DFT results

[transition-state theory on optB88-vdW//r2SCAN+rVV10] amorphous SiO₂ with 4.1 OH/nm², reaction O-H* + MoCl5 → O-MoCl4* + HCl at a full inhibitor layer of butyl(dimethylamino)dimethylsilane (bound by SiMe2(nBu)(NMe2) + H* → SiC6H15* + C2H7N; 2.1 per nm²), less one molecule per cell,, 1.45 nm² cell, gas at 10 Pa (remark: not checked against measurements; one patch of a glass that a learned potential made; the slab has a lower form; with estimated vibrations): Arrhenius activation energy Ea with the adsorbed state as initial state, T = 400 °C = 0.60 eV, lg(k/s⁻¹) for the reaction starting from the adsorbed state, 400 °C = 7.1, log10 of the back-reaction rate constant in s⁻¹ at 400 °C = 6.4, Arrhenius-form activation energy for release of the gaseous product from the surface at 400 °C = 0.30 eV, log10 of the desorption rate constant of the gaseous product in s⁻¹ at 400 °C = 12.1, log10 of the probability of reaction per gas-surface collision at 400 °C = -3.8